{"formula": "D022 Al3V", "case": "Pd dopant on an Al site (site 1 of 2), 1-in-27 replacement", "xc": "r²SCAN", "unit cell dimension a [Å]": 3.753, "unit-cell edge length c [Å]": 8.223, "average of the 12 shortest interatomic distances from the doping site [Å]": 2.736, "volume change per atom [%]": 0.267}
{"formula": "(100)-oriented Pd2Sc2Ca surface", "sg": "P4/mbm", "case": "3.9-Å-thick slab", "xc": "HISS", "remark": "doubtful: it includes the strain energy of another functional's geometry", "surface energy γ [J/m²]": 1.19}
{"formula": "Ga2PtRhTi2", "sg": "P-6m2", "xc": "r²SCAN", "ΔEf [eV atom⁻¹]": -0.84}
{"formula": "Sr5Zn6", "sg": "Cmmm", "case": "neutral Zn vacancy (site 1 of 3), 33-atom cell", "xc": "GGA-PBEsol", "electronic density of states near the Fermi level (within about 0.4 eV) [states/eV per atom]": 0.835}
{"formula": "chalcopyrite CdSiAs2", "sg": "I-42d", "case": "Au substituting for Cd, 1 in 10", "xc": "r2SCAN+D3(BJ)-ATM", "substitutional energy [eV]": 1.14}
{"formula": "CsCl2", "sg": "P-1", "case": "neutral Cl-site vacancy (1-fold site), periodic cell with 30 atoms", "xc": "HSE", "remark": "doubtful", "calculated largest Eg near the Fermi energy [eV]": 2.490}
{"formula": "In2AuBaGe", "sg": "I4mm", "xc": "HSEsol", "calculated band gap Eg [eV]": 0.00}
{"formula": "LuCaNaH6", "sg": "P-6", "case": "neutral Lu-on-Na antisite, periodic cell with 54 atoms", "xc": "r²SCAN", "maximum host-atom displacement Δr_max [Å]": 0.336}
{"formula": "SrCsBr3", "sg": "R3c", "xc": "HSE", "calculated minimum direct energy gap [eV]": 5.762}
{"formula": "TiGe3O8", "sg": "Pmmm", "case": "Sb dopant on a Ti site, 1-in-4 replacement", "xc": "DD-PBE0", "calculated largest Eg near the Fermi energy [eV]": 2.084, "calculated E_gap (HOMO-LUMO) [eV]": 1.612, "total spin moment per cell [Bohr magnetons]": 1, "max. atomic spin moment ms [Bohr magnetons]": 0.428}
{"formula": "Nb2Ni7", "sg": "C2/m", "case": "(001) surface, 5.9 Å film", "xc": "r²SCAN", "remark": "doubtful", "electronic density of states near the Fermi level (within about 0.2 eV) [states/eV per atom]": 1.050}
{"formula": "Al2GaSb3", "sg": "P2", "xc": "HSE", "calculated largest Eg near the Fermi energy [eV]": 1.296, "calculated E_gap (HOMO-LUMO) [eV]": 1.296}
{"formula": "Sr2Ca3Zn2", "sg": "P-1", "case": "neutral Ca vacancy (4-fold site), 35-atom cell", "xc": "HSE", "electronic density of states near the Fermi level (within about 0.4 eV) [states/eV per atom]": 0.871}
{"formula": "NaHgPO4", "sg": "Cmcm", "case": "S substituting for O (site 2 of 2), 1 in 16", "xc": "r²SCAN", "substitutional energy [eV]": 3.02}
{"formula": "AlSCl", "case": "sheet", "xc": "mBEEF", "remark": "doubtful", "VBM depth below vacuum [eV]": 8.51}
{"formula": "Ga2ZnPdSc4", "case": "(11-20) film, approximately 9 Å thick, {110} in cubic notation, with aluminum replacing the outermost gallium", "xc": "HSE", "WF [eV]": 3.74}